First-principles data

| formula | space group | case | method | remark | result |
|---|---|---|---|---|---|
| Zr2PbGeS6Se2 | Cm | -0.5% biaxial strain in the (100) plane | PET-MAD-S 1.6+D3(BJ) (machine-learned potential) | - | energy relative to the unstrained cell 0.279 meV/atom; mean in-plane stress, positive in tension -0.389 GPa |
| ordered Ga₀.₅Al₀.₅P | #156 | uniaxial strain ∥ [112̄0]: +1% | DFT-PBEsol | - | energy relative to the unstrained cell 0.803 meV/atom; uniaxial stress, positive in tension 1.280 GPa |
| TaNi₅ intermetallic | #189 | -4.5% strain along the [0001] axis, no transverse cell relaxation | MACE-MPA-0 (machine-learned potential) | - | energy relative to the unstrained cell 29.83 meV/atom; uniaxial stress, positive in tension -19.18 GPa |
| SrNbNO₂ | #99 | shear strain of +3% between the [100] and [001] directions | DFT-PBEsol | - | energy relative to the unstrained cell 2.661 meV/atom; shear stress 2.096 GPa |
| chalcopyrite ZnGeP2 | I-42d | -0.5% biaxial strain in the (001) plane | SCAN | - | energy relative to the unstrained cell 0.510 meV/atom; mean in-plane stress, positive in tension -0.799 GPa |
| CdHg2Zn2Se5 | R3m | +3.6% biaxial strain in the (0001) plane, other dimensions held | MS-PBEl | - | energy relative to the unstrained cell 22.55 meV/atom; mean in-plane stress, positive in tension 3.468 GPa |
| stannite-type Cu₂HgSnS₄ | - | +2% strain along the [110] axis, no transverse cell relaxation | DFT-PBEsol | - | energy relative to the unstrained cell 3.014 meV/atom; uniaxial stress, positive in tension 2.292 GPa |
| LiSO3F | C2/m | +1.5% biaxial strain in the (001) plane, other dimensions held | CHGNet 0.3.0+D3(BJ) (machine-learned potential) | - | energy relative to the unstrained cell 0.875 meV/atom; mean in-plane stress, positive in tension 0.776 GPa |
| Na₂InGaH₄ (sodium indium gallium hydride) | #38 | uniaxial strain ∥ [001]: +1.6% | PET-OMat-S (machine-learned potential) | - | energy relative to the unstrained cell 0.406 meV/atom; uniaxial stress, positive in tension 0.477 GPa |
| Cu₂HgGeS₂Te₂ | #5 | under biaxial strain of +1% in the (010) plane | DFT-r2SCAN | - | energy relative to the unstrained cell 0.988 meV/atom; mean in-plane stress, positive in tension 0.664 GPa |
| CsNa2BiBr6 | R3 | +2.4% biaxial strain in the (0001) plane | WC | - | energy relative to the unstrained cell 2.521 meV/atom; mean in-plane stress, positive in tension 0.455 GPa |
| Zr2S | P63/mmc | -1.5% uniaxial strain along [0001] | PET-OMAD-S (machine-learned potential) | - | energy relative to the unstrained cell 2.169 meV/atom; uniaxial stress, positive in tension -2.312 GPa |
| thortveitite-type In₂Si₂O₇ | - | +2% strain along the [001] axis, no transverse cell relaxation | SOGGA | - | energy relative to the unstrained cell 3.057 meV/atom; uniaxial stress, positive in tension 4.508 GPa |
| PbN₃Cl | #11 | uniaxial strain ∥ [001]: +0.8% | DFT-PBEsol | - | energy relative to the unstrained cell 0.116 meV/atom; uniaxial stress, positive in tension 0.260 GPa |
| w-InN | - | shear strain of +1.5% between the [11̄00] and [0001] directions | r2SCAN+D3(BJ) | - | energy relative to the unstrained cell 0.551 meV/atom; shear stress 0.759 GPa |
| tetragonal PdO | #131 | uniaxial strain ∥ [001]: +2% | r2SCAN0 | - | energy relative to the unstrained cell 4.314 meV/atom; uniaxial stress, positive in tension 5.429 GPa |
| InGaAs2 | Cm | +1.5% biaxial strain in the (001) plane, other dimensions held | DFT-PBEsol | - | energy relative to the unstrained cell 4.820 meV/atom; mean in-plane stress, positive in tension 1.964 GPa |
| ordered Zn₀.₅Hg₀.₅Se | #8 | uniaxial strain ∥ [001]: -1% | Stillinger-Weber (force field) | - | energy relative to the unstrained cell 0.463 meV/atom; uniaxial stress, positive in tension -0.585 GPa |
| Ni₃Sn intermetallic | #139 | under biaxial strain of -1% in the (110) plane | PET-MAD-S 1.6 (machine-learned potential) | - | energy relative to the unstrained cell 2.166 meV/atom; mean in-plane stress, positive in tension -2.801 GPa |
| In2Al2NP3 | Amm2 | -3% biaxial strain in the (001) plane | DFT-PBEsol | - | energy relative to the unstrained cell 12.65 meV/atom; mean in-plane stress, positive in tension -3.506 GPa |
| Al₄NAs₃ | #38 | under biaxial strain of +0.5% in the (001) plane | GFN1-xTB (tight binding) | doubtful: it relaxed to a cell whose proportions differ from the given one's by over 8% | energy relative to the unstrained cell 0.236 meV/atom; mean in-plane stress, positive in tension 0.412 GPa |
| SnGe3O4 | P1 | +1.5% biaxial strain in the (001) plane | r2SCAN+rVV10 | - | energy relative to the unstrained cell 1.548 meV/atom; mean in-plane stress, positive in tension 0.978 GPa |
| B₂AsSb | #160 | uniaxial strain ∥ [11̄00]: -1.5% | DFT-r2SCAN | - | energy relative to the unstrained cell 2.904 meV/atom; uniaxial stress, positive in tension -3.869 GPa |
| Li4Cl3Br | Pm-3m | +2.4% biaxial strain in the (001) plane | DFT-PBEsol | - | energy relative to the unstrained cell 3.688 meV/atom; mean in-plane stress, positive in tension 1.349 GPa |
| ordered Mg₀.₅Zn₀.₅O | #187 | uniaxial strain ∥ [11̄00]: +1.6% | DFT-PBEsol | - | energy relative to the unstrained cell 0.807 meV/atom; uniaxial stress, positive in tension 1.552 GPa |
| LiIrTe₂ (lithium iridium telluride) | #164 | shear strain of +2.25% between the [112̄0] and [11̄00] directions | PET-OMAD-S (machine-learned potential) | - | energy relative to the unstrained cell 1.402 meV/atom; shear stress 0.955 GPa |
| Sn₃PtS₆Se₂ | #156 | uniaxial strain ∥ [112̄0]: +1.2% | r2SCAN+D3(BJ) | - | energy relative to the unstrained cell 1.273 meV/atom; uniaxial stress, positive in tension 1.476 GPa |
| CsZn₄BiAs₂ (cesium zinc bismuth arsenide) | #123 | uniaxial strain ∥ [001]: +1% | DFT-HSE06 | - | energy relative to the unstrained cell 0.296 meV/atom; uniaxial stress, positive in tension 0.394 GPa |
| BaIrSiO₆ | #149 | uniaxial strain ∥ [112̄0]: +2% | DFT-PBEsol | doubtful | energy relative to the unstrained cell 1.782 meV/atom; uniaxial stress, positive in tension 2.271 GPa |
| CdZnIn₄O₈ (cadmium zinc indium oxide) | #160 | under biaxial strain of +1.6% in the (0001) plane, other dimensions fixed | MACE-MPA-0 (machine-learned potential) | - | energy relative to the unstrained cell 6.694 meV/atom; mean in-plane stress, positive in tension 4.657 GPa |
| Rh₂Co₃Ni intermetallic | #12 | uniaxial strain ∥ [001]: +2% | SevenNet-l3i5 (machine-learned potential) | - | energy relative to the unstrained cell 2.050 meV/atom; uniaxial stress, positive in tension 2.817 GPa |
| MgO | Fm-3m | +4.5% shear strain between [001] and [110] | DFT-r2SCAN | - | energy relative to the unstrained cell 9.196 meV/atom; shear stress 7.051 GPa |